Calculated properties

With HSE06, we obtain for a Co-on-Ni substitution (CoNi) in B20 NiSi (P213) (12.5% Co substitution) a density of states within about 0.4 eV of the Fermi level of 0.206 states/eV per atom.
Calculations on the neutral Ti vacancy (VTi) (site 2 of 3) in titanium tantalum aluminum carbide (Ti6TaAlC4) (P-6m2) (cell size N_atoms = 48) with r2SCAN yield a density of states within about 0.4 eV of the Fermi level of 0.414 states/eV per atom.
With PBEsol, we obtain for intermetallic La3Pt2In3 (P-62m) a density of states within about 0.4 eV of the Fermi level of 0.646 states/eV per atom.
With HSE06, we obtain for intermetallic TaAlCo2Cu2 (Imm2) a density of states within about 0.4 eV of the Fermi level of 0.272 states/eV per atom.
Calculations on intermetallic ScTiIr (P31m) with r2SCAN yield a density of states within about 0.4 eV of the Fermi level of 0.989 states/eV per atom.
With r2SCAN, we obtain for a Cu-on-Co substitution (CuCo) in intermetallic Co2Al3 (I4/mmm) (1 out of 10) a density of states within about 0.4 eV of the Fermi level of 0.238 states/eV per atom, a spin polarisation near the Fermi level of 13.95 %, a net spin moment of the cell of 6.969 μB and a largest spin moment on one atom of 1.004 μB.
Calculations on a P-on-N substitution (P(N)) (next to 4 Hf, 1 V and 1 W) in hafnium vanadium tungsten nitride (HfV2WN2) (P4mm) (12.5% P substitution) with rSCAN yield a density of states within about 0.4 eV of the Fermi level of 0.542 states/eV per atom.
Calculations on the neutral Co vacancy (VCo) in magnesium lanthanum cobalt carbide (MgLa2CoC) (P4/mmm) (cell size N_atoms = 30) with r2SCAN yield a density of states within about 0.4 eV of the Fermi level of 0.693 states/eV per atom.
Calculations on an In-on-Au substitution (InAu) (8-fold site) in intermetallic Zr4NbAu3 (P4/mmm) (1 out of 12) with PBEsol yield a density of states within about 0.4 eV of the Fermi level of 1.067 states/eV per atom.
Calculations on N substituting for O (next to 1 Mo) in VMoO5 (Cm) (1 in 20) with HSE06 yield a density of states within about 0.4 eV of the Fermi level of 0.135 states/eV per atom.
With PBEsol, we obtain for La6In2NF (Fm-3m) a density of states within about 0.4 eV of the Fermi level of 0.717 states/eV per atom.
With mBEEF, we obtain for intermetallic MnPt3Al2 (P4/mmm) a density of states within about 0.4 eV of the Fermi level of 0.308 states/eV per atom and a largest spin moment on one atom of 4.150 μB.
With HSE06, we obtain for scandium palladium silicide (ScPdSi) (P31m) a density of states within about 0.4 eV of the Fermi level of 0.397 states/eV per atom.
Calculations on a Pd-on-Ca substitution (PdCa) in calcium copper oxide (CaCu2O3) (Pmmn) (1 out of 8) with r2SCAN yield a density of states within about 0.4 eV of the Fermi level of 0.311 states/eV per atom.
With r2SCAN+SOC, we obtain for an Ir-on-Ru substitution (IrRu) in intermetallic Ru2NiAg (Cmmm) (1 out of 18) a density of states within about 0.4 eV of the Fermi level of 1.338 states/eV per atom.
Calculations on Sr5Si2Bi (I4/mcm) with vdW-DF3-opt2 yield a density of states within about 0.4 eV of the Fermi level of 0.359 states/eV per atom.